First-principles data

[LDA] Sr₂MnRh₄Sb₃ (space group P-4m2) (remark: not the ground state; doubtful: it includes the strain energy of another functional's geometry): formation energy per atom = -0.52 eV per atom
[BEEF-vdW] Au8Ga2Sb (space group C2/m), (110) surface, 11.2 Å film (remark: doubtful): density of states within about 0.2 eV of the Fermi energy = 0.305 states/eV per atom
[vdW-DF] In₈P₆AsSb (space group Pm), Inᵢ[0] defect, 32-atom host supercell, chemical potentials taken from the elemental phases (remark: doubtful: it includes the strain energy of another functional's geometry): energy of formation = 3.86 eV
[r2SCAN] RuCuAl₄ (space group I4/mmm), Ag_Ru defect, 1 in every 4 substituted: a = 6.037 Å, c-axis length = 5.493 Å, average distance from the impurity site to the 10 nearest atoms = 2.619 Å, change in average atomic volume = 1.725 %
[r2SCAN] TaSi3C4 (space group Amm2), neutral Li interstitial, 32-atom cell: displacement d_max of the most displaced host atom = 0.222 Å
[PBEsol] Pt₂AgSe₄ (space group I4₁/amd), S_Se defect, 1 in every 16 substituted: a = 7.538 Å, c-axis length = 10.63 Å, average distance from the impurity site to the 4 nearest atoms = 2.426 Å, change in average atomic volume = -0.895 %
[vdW-DF] Ti5WCo4 (space group P4/mmm), (101) surface, 11.8 Å film (remark: doubtful: it includes the strain energy of another functional's geometry): E_surf = 2.65 J m-2
[LDA] BaCaGeS4 (space group P21/m), Cl substituting for S (site 1 of 3), 1 in 16 (remark: doubtful: it includes the strain energy of another functional's geometry): ΔE_sub = 0.22 eV
[r2SCAN+SOC] CaRuNiSi2 (space group I-4m2), Zr substituting for Ca, 1 in 5 (remark: doubtful: it includes the strain energy of another functional's geometry): ΔE_sub = -0.15 eV
[r2SCAN+rVV10] Cu₂ZnSiS₄ (space group Pmn2₁), Pb_Cu defect, 1 in every 8 substituted: net spin magnetization integrated over the cell = 1 Bohr magnetons, maximum local spin moment = 0.178 Bohr magnetons
[HSE06] Cd₄ZnS₄Se (010) (space group Imm2), slab thickness = 4.1 Å: E_surf = 0.31 J m-2
[HSE12] Ga4NP2As (space group Cm), (010) surface, 7.4 Å film: calculated bandgap energy = 2.57 eV
[r2SCAN+rVV10] Ca₃N₂ (11-20) (space group P-3m1), slab thickness = 9.6 Å: ionisation energy = 3.01 eV
[r2SCAN] Fe₄Ni (0001) (space group R-3m), slab thickness = 10.0 Å: calculated bandgap energy = 0.00 eV
[r2SCAN+D3(BJ)-ATM+SOC] HgZn₃S₄ (space group P-43m), Cd_Hg defect, 1 in every 4 substituted: ΔE_sub = -1.10 eV
[LDA] SrLu2F8 (space group C2/m): mh* (harmonic average over directions) = 3.611 m_0
[r2SCAN] AgCu5 (space group Amm2), (010) surface, 6.6 Å film: mean distance to the closest neighbouring atom = 2.451 Å, slab thickness between the outermost nuclei = 5.636 Å, shortest interatomic distance = 2.379 Å
[r2SCAN] PbF3, (001) film, about 9 Å thick, with Br for the outermost F: calculated minimum direct energy gap = 2.690 eV
[HSE12s] Zr₂Al₃ (110) (space group P4/m), slab thickness = 4.7 Å: calculated bandgap energy = 0.00 eV
[LDA] BaAuCu (space group P-6m2), Cd_Au defect, 1 in every 8 substituted (remark: doubtful: it includes the strain energy of another functional's geometry): ΔE_sub = 0.87 eV
[r2SCAN+rVV10] CaCo2B2N (space group I4/mmm), (100) surface, 3.4 Å film: work function φ = 3.89 eV
[r2SCAN] TiCuB (001) (space group Cmcm), slab thickness = 7.5 Å: mean distance to the closest neighbouring atom = 2.074 Å, slab thickness between the outermost nuclei = 6.080 Å, shortest interatomic distance = 1.720 Å
[HSE06] TaNb₂W₂Mo (010) (space group Amm2), slab thickness = 4.5 Å: density of states within about 0.2 eV of the Fermi energy = 0.975 states/eV per atom
[BEEF-vdW] Y₃Rh₃In₂ (space group P6₃/mcm), Sn_In defect, 1 in every 8 substituted: density of states within about 0.4 eV of the Fermi energy = 0.666 states/eV per atom